Simulation summary

Formula	Space group	Theory	Remark	Mixing energy relative to Pt$_2$Te$_3$ and Pd$_2$Te$_3$ in the R-3m structure [meV atom⁻¹]
Pd$_5$Pt$_3$Te$_{12}$	No. 6	OFR2	doubtful: it includes the strain energy of another functional's geometry	8.927